Calculations on tetragonal Cs2CuMnI6 (I4/mmm, tetragonal) with r2SCAN+rVV10 yield a formation energy from the elements of -1.3 eV per atom. Calculations on tetragonal K2NaNbO4 (I-4, tetragonal) with HSE06 (remark: doubtful: it includes the strain energy of another functional's geometry) yield a formation energy from the elements of -2.2 eV per atom. Calculations on Sc4HfAl2 (R-3m) with MS1 (remark: doubtful: it includes the strain energy of another functional's geometry) yield a formation energy from the elements of -0.2 eV per atom. Calculations on monoclinic SiGeBi6O14 (C2, monoclinic) with SevenNet-l3i5 (machine-learned potential) yield a formation energy from the elements of -1.4 eV per atom. With MACE-MPA-0 (machine-learned potential), we obtain for monoclinic Pb6STe5 (C2/m, monoclinic) a formation energy from the elements of -0.4 eV per atom. Calculations on tetragonal CaZrV2O8 (I-4m2, tetragonal) with r2SCAN yield a formation energy from the elements of -3.1 eV per atom. Calculations on hexagonal Hf4C2AsSe (P-6m2, hexagonal) with rVV10 (remark: doubtful: it includes the strain energy of another functional's geometry) yield a formation energy from the elements of -1.0 eV per atom. With SevenNet-0 (machine-learned potential), we obtain for β-NaGaO2 a formation energy from the elements of -1.9 eV per atom.